{"compound": "MoMn", "space_group": "P4/mmm, tetragonal", "method": "GGA-PBE", "magnetization M [Bohr magnetons per atom]": 0.00}
{"compound": "CoCu", "space_group": "Pm-3m, cubic", "method": "DFT-LDA", "magnetization M [Bohr magnetons per atom]": 0.70}
{"compound": "Co", "space_group": "Fm-3m", "method": "TPSS", "magnetization M [Bohr magnetons per atom]": 1.68, "measured": "saturation moment per atom 1.7 μB (fcc, approximate value)"}
{"compound": "Cr5P4I4", "space_group": "P3m1", "system": "+3% biaxial strain in the (0001) plane", "method": "GGA-PBEsol", "magnetization M [Bohr magnetons per atom]": 0.99}
{"compound": "TaVN2", "space_group": "P4/mmm", "method": "GGA-PBEsol", "magnetization M [Bohr magnetons per atom]": 0.15}
{"compound": "H2NiSO5", "space_group": "C2/c, monoclinic", "method": "DFT-LDA", "magnetization M [Bohr magnetons per atom]": 0.22}
{"compound": "SbVSe4", "space_group": "P63/mmc, hexagonal", "system": "-1.2% biaxial strain in the (0001) plane", "method": "PBE+D3(BJ)", "magnetization M [Bohr magnetons per atom]": 0.17}
{"compound": "Ba3SrCr4O12", "space_group": "Pmmm, orthorhombic", "method": "PBE+U", "magnetization M [Bohr magnetons per atom]": 0.40}
{"compound": "FeCo7", "space_group": "Pmm2, orthorhombic", "method": "GGA-PBE", "magnetization M [Bohr magnetons per atom]": 1.70}
{"compound": "Fe3SO6", "space_group": "R3, rhombohedral", "method": "PBE+U", "magnetization M [Bohr magnetons per atom]": 0.40}
{"compound": "Co2Pd", "space_group": "I4/mmm, tetragonal", "method": "GGA-PBEsol", "magnetization M [Bohr magnetons per atom]": 1.24}
{"compound": "K2NaV3F12", "space_group": "R-3m, rhombohedral", "method": "r²SCAN", "magnetization M [Bohr magnetons per atom]": 0.33}
{"compound": "Ca2Co2Ga", "space_group": "C2/c, monoclinic", "method": "GGA-PBE", "magnetization M [Bohr magnetons per atom]": 0.25}
{"compound": "TiAl3O6", "space_group": "R3, rhombohedral", "system": "+0.75% biaxial strain in the (0001) plane", "method": "GGA-PBEsol", "magnetization M [Bohr magnetons per atom]": 0.10}
{"compound": "MnFeCo3Pd3", "space_group": "Pmmm, orthorhombic", "system": "+1.5% shear strain between [100] and [001]", "method": "optB88-vdW", "magnetization M [Bohr magnetons per atom]": 1.36}
{"compound": "Mn2SeTe", "space_group": "R3m, rhombohedral", "system": "spins ferromagnetic", "method": "GGA-PBE", "magnetization M [Bohr magnetons per atom]": 2.41}